Simulation summary

crystal	case	functional	remark	result
underdense amorphous InGaZnO4 of density 5.24 g/cm³	O atom (bonded to 2 In, 1 Ga and 1 Zn at 1.82 to 2.65 Å), undefected host, quenched structure no. 6	r²SCAN	such values missed their lab check; a learned potential made the glass	quadrupole coupling C_Q of ¹⁷O -4.23 MHz; field-gradient asymmetry η 0.32
α-quartz silica	defect pair of a missing O atom and a missing Si atom (v_O–v_Si), μ_tot(q = +2) = 0 μB, μ_tot(q = +1) = 1 μB, q = +2 in a metastable atomic configuration	HSE06	a lower electronic state was found; it has rearranged away from the named sites; one charge is never the lowest (negative U); an unsure charge correction; the carrier changes its orbital on the way; one vibration describes it poorly; from an extrapolated curve; such barriers missed their lab check, and real ones can be far lower	classical capture barrier from the configuration-coordinate curves (hole capture at charge +1) 1.71 eV; Marcus capture barrier (hole capture at charge +1) 0.54 eV